{"formula": "Ta₄WC₅", "sg": "I4/mmm", "case": "(001) slab, film thickness 11.0 Å", "xc": "DFT-PBEsol", "calculated bandgap [eV]": 0.00}
{"formula": "CoAlF₆", "sg": "R3̄", "case": "point defect Hg(Al), on 1 of 4 sublattice sites", "xc": "DFT-PBEsol", "DOS within ~0.4 eV of E_F [states/eV per atom]": 0.447, "spin polarisation in the vicinity of the Fermi level [%]": -73.51, "largest local spin magnetic moment μ_spin [μB]": 3.147}
{"formula": "CaScIn6", "sg": "P4/mmm", "case": "neutral Sc vacancy, 32-atom cell", "xc": "DFT-r2SCAN", "DOS within ~0.4 eV of E_F [states/eV per atom]": 0.460}
{"formula": "Ba2PtPdGa6", "sg": "R-3m", "case": "(11-20) surface, 13.1 Å film", "xc": "DFT-HSE06", "remark": "doubtful: it includes the strain energy of another functional's geometry", "γ_surf [J/m2]": 0.80}
{"formula": "Cd₃ZnS₃Se", "sg": "Cm", "case": "(010) slab, film thickness 10.2 Å", "xc": "DFT-r2SCAN", "calculated bandgap [eV]": 2.18}
{"formula": "Co₃GaAl₂", "sg": "P4/mmm", "case": "point defect Pb(Ga), on 1 of 4 sublattice sites", "xc": "r²SCAN+rVV10", "remark": "doubtful: it includes the strain energy of another functional's geometry", "energy of substitution [eV]": 2.88}
{"formula": "KLaFe₂O₆", "sg": "P4/mmm", "case": "neutral point defect v(O) (site 2 of 3), 40-atom supercell, referenced to the pure elements", "xc": "MS1", "remark": "doubtful: it includes the strain energy of another functional's geometry", "formation energy [eV]": 1.58}
{"formula": "Nb₆MnAl", "sg": "Pm3̄", "case": "point defect Cr(Mn), on 1 of 4 sublattice sites", "xc": "DFT (LDA)", "remark": "doubtful: it includes the strain energy of another functional's geometry", "energy of substitution [eV]": 0.41}
{"formula": "In₂Bi₂Te₅", "sg": "P3̄m1", "case": "point defect Pb(In), on 1 of 8 sublattice sites", "xc": "r²SCAN+D3(BJ)", "unit-cell edge length a [Å]": 4.349, "cell length c [Å]": 18.06, "average bond length at the dopant site (3 nearest neighbors) [Å]": 3.000, "lattice volume change on a per-atom basis [%]": 1.236}
{"formula": "CoNiCu2", "sg": "P-6m2", "xc": "DFT (LDA)", "DOS within ~0.2 eV of E_F [states/eV per atom]": 1.026, "Fermi velocity averaged over the Fermi surface [10⁵ m/s]": 2.836, "spin polarisation in the vicinity of the Fermi level [%]": -52.06, "largest local spin magnetic moment μ_spin [μB]": 1.548}
{"formula": "Ti₂CoGa₃", "sg": "P6₃/mmc", "case": "(101̄0) slab, film thickness 13.0 Å", "xc": "DFT-HSE06", "magnetic moment [μB per atom]": 0.57}
{"formula": "Sr₂Zn₆Ga₃", "case": "thin (101̄0)-oriented layer, thickness: approx. 13 Å, indexing: ordered cell", "xc": "DFT-r2SCAN", "DOS within ~0.2 eV of E_F [states/eV per atom]": 0.400}
{"formula": "In₂Ga₃P₅", "sg": "C2", "case": "neutral point defect v(P) (site 1 of 3), 30 atoms per supercell", "xc": "DFT-HSE06", "calculated widest gap in the density of states around E_F [eV]": 1.314, "calculated energy gap between occupied and unoccupied states [eV]": 0.000, "lab value": "Ga0.6In0.4P (alloy, F-43m): optical gap = 1.85 eV (continuous film 3-3.5 nm thick on GaP(111), made by In ion implantation and annealing, optical absorption edge extrapolation)"}
{"formula": "Mg₃ZnSi₂O₈", "sg": "P3̄m1", "case": "point defect Ga(Si), on 1 of 6 sublattice sites", "xc": "mTASK", "total magnetic moment per cell [μB]": 0.999, "largest local spin magnetic moment μ_spin [μB]": 0.139}
{"formula": "Sr₂CaI₆", "case": "neutral point defect v(Ca) in a sheet, 45 atoms per supercell", "xc": "DFT (LDA)", "CBM depth below vacuum [eV]": 6.04}
{"formula": "Zr₂S₃OI₄", "sg": "P1", "xc": "DFT (LDA)", "electron band mass [mₑ]": 1.64}
{"formula": "FrNa₂P", "sg": "Pmmn", "xc": "r²SCAN+D4", "harmonic average of the effective mass of holes over crystal directions [mₑ]": 1.220}
{"formula": "RbPb₂Br₅", "sg": "I4/mcm", "case": "neutral point defect Fᵢ, 32-atom supercell, referenced to the pure elements", "xc": "r²SCAN+rVV10", "remark": "doubtful: this method may have relaxed the cell to another structure than the given one", "formation energy [eV]": -0.74}
{"formula": "NiAgCu₃", "sg": "R3m", "xc": "DFT-PBEsol", "ΔH_f [eV per atom]": 0.12}
{"formula": "LaPdGaAl", "sg": "R3m", "xc": "DFT-r2SCAN", "unit-cell edge length a [Å]": 4.272, "cell length c [Å]": 16.53, "mass density [g/cm3]": 6.522, "mean nearest-neighbour (NN) spacing [Å]": 2.709, "shortest interatomic contact [Å]": 2.530}
{"formula": "GaAlBAs₃", "sg": "Pm", "case": "point defect Se(As) (site 6 of 6), on 1 of 24 sublattice sites", "xc": "WC", "remark": "doubtful: it includes the strain energy of another functional's geometry", "energy of substitution [eV]": 0.75}
{"formula": "Sr₂ZnReO₆", "sg": "I4/m", "xc": "DFT-PBEsol", "ΔH_f [eV per atom]": -2.24}
{"formula": "Al₆NP₄As", "sg": "Pm", "case": "neutral point defect v(Al) (site 2 of 6), 24-atom supercell, referenced to the pure elements", "xc": "mBEEF", "remark": "doubtful: it includes the strain energy of another functional's geometry", "formation energy [eV]": 4.28}
{"formula": "Zr3PdZn2", "sg": "P4/mmm", "case": "(101) surface, 12.5 Å film", "xc": "DFT-HSE06", "DOS within ~0.2 eV of E_F [states/eV per atom]": 0.527}